DFT results

Compound & Symmetry & Case & Functional & Remark & Result \\
\hline
rutile GeO2 & P42/mnm & Al on Ge's site next to As on Ge's site, charge 0 & r²SCAN & - & O Bader charge averaged over 2 atoms located 1.2 Å from the center of the defect -1.31 e; 2-atom average QTAIM charge for the lower-valued of 2 kinds of O site 2.4 Å from the defect centre -1.36 e; average Bader charge of 2 O atoms 2.4 Å from the defect center (higher-valued of 2 types at that distance) -1.25 e; 2-atom average QTAIM charge for the lower-valued of 2 kinds of O site 3.1 Å from the defect centre -1.39 e; average Bader charge of 2 O atoms 3.1 Å from the defect center (higher-valued of 2 types at that distance) -1.23 e; O Bader charge averaged over 2 atoms located 3.6 Å from the center of the defect -1.29 e \\
Zn at the Σ7 (0001) twist grain boundary in hcp Ru & - & 0.75 solute atoms per nm² & r²SCAN & this method missed its lab check & segregation energy at the most favorable segregation site, referenced to the lowest-energy bulk Ru site (negative means segregation is favorable) -0.67 eV \\
HfF4(-111) & - & top Hf atom (originally bonded to 6 F) carrying 3 Me2amd (the surface has 3 F fewer; Me2amd = N,N'-dimethylacetamidinate), 1.78 nm² cell & r2SCAN+rVV10 & a state may be metastable & net Bader charge on the Hf atom 2.66 e; combined Bader charge of the ligands -1.45 e; Δz(Hf), outward positive 0.64 angstrom; shortest Hf–surface bond length 2.15 angstrom; remaining back-bond count of the Hf atom to the surface 2 \\
hydrogen interstitial (H_i) in a-In-Sn-Zn-O with In:Sn:Zn = 4:1:1 & - & 150-atom sample no. 4 & HSE06 (relaxed in HSE06) + transition-state theory with r2SCAN prefactors & a learned potential made the glass; the activation energy is too high, to judge by measurements on In-Ga-Zn oxides & base-10 logarithm of the defect diffusivity in cm²/s at 100 °C in the +1 charge state -17.2; base-10 logarithm of the defect diffusivity in cm²/s at 200 °C in the +1 charge state -13.8; base-10 logarithm of the defect diffusivity in cm²/s at 300 °C in the +1 charge state -11.6; base-10 logarithm of the defect diffusivity in cm²/s at 400 °C in the +1 charge state -10.1 \\
c-boron nitride & - & Si interstitial & r2SCAN with HSE06 band edges & a lower state may be missing; the guest may have taken a host atom's site; not converged with the cell's size; the host's gap may be too narrow & acceptor ionization energy (0/-) 5.36 eV; trap depth E$_c$ − E$_t$ (0/-) 0.43 eV \\
Ta2C & P-3m1 & Ir migration by the vacancy mechanism, on Ta's site, paired with a vacancy of Ta, rich limits set by the pure elements or spontaneous vacancies, ignoring other compounds & optB86b-vdW on r2SCAN geometries & the same calculation in r2SCAN missed its lab check; diffusion in real samples may be far faster & Q with thermal equilibrium vacancies (Ta-rich limit) 7.42 eV; Q with thermal equilibrium vacancies (C-rich limit) 6.42 eV \\
the aqueous cleavage of the Si-Si bond of SiH-Si at a corner of a ten-atom cage cut from silicon and capped with H, as on a (111) face (a cluster model of silicon) by OH⁻ & - & 3 further explicit waters, etchant at 1 mol/L, associative path & LC-ωPBE-D3(BJ)/SMD//B3LYP-D4 & this method missed its lab check; no saddle was found, so a constrained structure stands in for it; in ωB97M-V/SMD it lies below a neighboring minimum, so is no barrier from that side & G(TS2) − G(separated reactants) for the Si–Si bond-breaking step at 25 °C 46.1 kJ mol⁻¹ \\
bare zinc-blende ZnS(110) & - & Cl atom (in Cl3Si; bonded to Si, and to Zn of the surface) of reacted SiCl4 (split into Cl3Si (on S and Zn) and Cl (on Zn)), coverage 0.82 per nm² & PBEsol ΔSCF on r2SCAN+rVV10 geometries & not checked against measurements; other products may be lower & Cl 2p3/2 BE shift (reference: Cl attached to Si in SiCl$_4$ vapor) -1.53 eV \\